Computed values

We ran transition-state theory on optB88-vdW//r²SCAN+rVV10 on bis(cyclopentadienyl)ruthenium adsorbed on a full inhibitor layer of pyridine (bound by pyridine → C5H4N* + ½ H2; 4.7 per nm²) on bare Cu(111) (1.48 nm² cell, gas at 10 Pa) (remark: not checked against measurements; with estimated vibrations) and found that its log10 of the equilibrium fractional coverage by the intact molecule, ignoring reactions (250 °C) is -6.3.
We ran transition-state theory on ωB97M-V on the gas-phase reaction W(OEt)5 → W(OH)(OEt)4 + C2H4 (remark: not checked against measurements) and found that its log10 of the high-pressure rate constant in s⁻¹ (200 °C) is -13.1, its log10 of the high-pressure rate constant in s⁻¹ (300 °C) is -8.4 and its log10 of the high-pressure rate constant in s⁻¹ (400 °C) is -5.2.
We ran CCSD(T)//ωB97X-D3(BJ) on the gas-phase reaction between SiHCl$_3$ and atomic H yielding SiCl$_3$ and H$_2$ by abstraction (remark: the same calculation in ωB97M-V missed its lab check on activation energies) and found that its activation enthalpy at 298 K (from separated reactants, doublet path) is 16.2 kJ/mol.
We ran RPBE on r²SCAN+rVV10 geometries on one Sb atom on free-standing monolayer 1H-MoS2 with O in place of one S of the upper face (remark: the same calculation in r2SCAN+rVV10 missed its lab check) and found that its binding energy (at its deepest site, against the free atom, positive if bound) is -0.11 eV, its energy relative to the free atom (at the transition state for passing through) is 6.67 eV, its energy relative to an adatom on the pristine sheet (at its deepest site) is -0.09 eV and its energy relative to an adatom on the pristine sheet (at the transition state for passing through) is 6.47 eV.
When the gas-phase dissociative ionization e⁻ + TiF4(PH3) → TiF3(PH3)⁺ + F + 2 e⁻ is calculated with B2GP-PLYP-D3(BJ)//ωB97X-D3(BJ) (remark: not checked against measurements), the thermochemical threshold energy at 0 K is 12.73 eV.
We ran rev-vdW-DF2 on Ni(CH$_3$NC(CH$_3$)NCH$_2$)(ads) on NiSi(111) terminated by a mixed Ni/Si layer and found that its net Bader charge on the adsorbate is -1.50 e, its work function change on adsorption (one adsorbate per 1.16 nm²) is -1.14 eV and its highest harmonic wavenumber of the adsorbate is 3067 cm-1.
When solid HfI4 (chain structure, space group C2/c, 4 formula units per primitive cell) is calculated with PBE0-D4//rev-vdW-DF2 (remark: the same calculation in rev-vdW-DF2 missed its lab check on differences between like compounds; melting and decomposition are ignored; the crystal's vibrations may need more k-points), the log10 of the vapor pressure in Pa (25 °C) is -6.6, the log10 of the vapor pressure in Pa (150 °C) is -0.3, the log10 of the vapor pressure in Pa (200 °C) is 1.3, the log10 of the vapor pressure in Pa (250 °C) is 2.6 and the sublimation temperature at a vapor pressure of 1 Torr is 505 K.
When C on O's site next to C on O's site in β-Ga2O3 (space group C2/m) (charge -1, spin 1/2, on the O site with 3 Ga at a mean 1.87 Å and the O site with 3 Ga at a mean 1.87 Å, about C2h symmetry, nucleus: O with 3 Ga at 1.85 to 1.94 Å, 3.39 Å from the atom with the most spin, mean of 4 alike) is calculated with r²SCAN on HSE06 geometries (remark: in a test radical the isotropic part was over 25% off the all-electron value), the isotropic ¹⁷O hyperfine coupling a is -2.74 MHz and the axial ¹⁷O hyperfine coupling b (A∥ = a + 2b) is -1.58 MHz.